r²SCAN gives Co3DyB2 (P6/mmm, hexagonal) a net magnetisation without the 4f contribution of 0.00 μB per formula unit.

r2SCAN+U gives Ba2PmUO6 (Fm-3m) a net magnetisation without the 4f contribution of 0.00 μB per formula unit.

r²SCAN gives Fe2ErSi2 (I4/mmm, tetragonal) a net magnetisation without the 4f contribution of 4.98 μB per formula unit, a magnetisation excluding the 4f contribution of 0.76 T and a percent spin polarization at the Fermi level excluding 4f moments of 9.

r²SCAN gives SmCdTl (P63/mmc) a net magnetisation without the 4f contribution of 0.00 μB per formula unit.